MgZn3Se4 (space group P-43m), Sb on Zn's site, an ordered alloy
functional: HSE
remark: a charge may not be stable
highest stable charge state: 3 e

Mg3CdTe4 (space group #215), H_Te defect, atomically ordered alloy
functional: r2SCAN+rVV10 with HSE06 band edges
remark: a further charge may be stable; this method missed its lab check
highest stable charge state: 1 e
lowest stable charge state q: -1 e

MgZn7Se8 (space group F-43m), Pd on Mg's site, an ordered alloy
functional: r2SCAN with HSE06 band edges
highest stable charge state: 1 e
lowest stable charge state q: -1 e

Al8SbAs7 (space group #216), Cu_Al defect, ordered alloy, 16e, local environment 3As+1Sb, average bond 2.49 Å
functional: r2SCAN with HSE06 band edges
remark: a further charge may be stable; this method missed its lab check
highest stable charge state: 0.00 e
lowest stable charge state q: -2 e

rutile titanium dioxide, Co_Ti defect
functional: HSE
remark: this method missed its lab check
highest stable charge state: 1 e
lowest stable charge state q: -3 e

zircon-type ZrSiO4, B_i defect
functional: HSE
remark: a lower state may be missing; a further charge may be stable; this method missed its lab check
highest stable charge state: 3 e
lowest stable charge state q: -3 e

Ga7AlAs8 (space group F-43m), Si on As's site, an ordered alloy, on the 16e site with 4 Ga neighbours at a mean 2.46 Å
functional: HSE
remark: not checked against measurements
highest stable charge state: 0.00 e
lowest stable charge state q: -1 e

vacancy of Mo beside O on Se's site in free-standing monolayer 2H-MoSe2
functional: dielectric-dependent range-separated hybrid r2SCAN
most positive stable charge state: 1 e
minimum stable defect charge q_min: -2 e